Crystal & Symmetry & System & Theory & Remark & Result & lab value \\
\hline
AlBNAs & P-6m2 & - & MACE-MPA-0+D3(BJ) (machine-learned potential) & doubtful: it relaxed to a cell whose proportions differ from the given one's by over 8% & ΔE$_f$ -0.17 eV/atom & - \\
K2SnBr6 & P21/c & -1.5% biaxial strain in the (001) plane & PBEsol & - & volume per atom 32.1 Å³/atom & - \\
Cd2Zn2Se3Te & Pmm2 & - & PBE & - & bulk modulus K 47 GPa & - \\
trigonal selenium & P3$_2$21, No. 154 & -1% biaxial strain in the (0001) plane & PBE+D3(BJ) & - & a-axis length 4.022 angstrom; lattice constant c 5.162 angstrom; mass per unit volume 5.441 g/cm^3; average nearest-neighbour interatomic distance 2.450 angstrom; smallest first-neighbour distance of selenium 2.450 angstrom; maximum first-shell bond length around selenium 2.450 angstrom & unstrained Se (hexagonal, P3121): a = 4.366, c = 4.959 Å (298 K); unstrained Se (hexagonal-rhombohedral, P3121): density = 4.792 g/cm³ (293 K) \\